Simulation summary

Task: estimate the PBEsol result for C diffusion along the (11-22)[1-100] symmetric tilt grain boundary in hcp Ru (remark: the same calculation in r2SCAN missed its lab check).
Answer: C interstitial migration barrier along [1-100] 2.06 eV and C interstitial migration barrier along [11-2-3] 1.81 eV